formula & system & method & kinetic energy of the GeCl along the normal (at 163.43 fs) [eV] & kinetic energy of the GeCl along the normal (at 211.13 fs) [eV] \\
\hline
Si0.5Ge0.5(100)-(2×1), with one H on each dimer atom, then modified (H replaced by Cl: 6.5 per nm²) & recoil ejection of GeCl from the surface, kick along the outward normal to the group GeCl as a whole, which has 3 Ge-Si bonds to the surface and whose Ge lies 2.09 Å below the highest atom, 1.22 nm² cell at 0 K, one trajectory after a recoil of 7.902 eV & r2SCAN molecular dynamics & 0.81 & 0.51 \\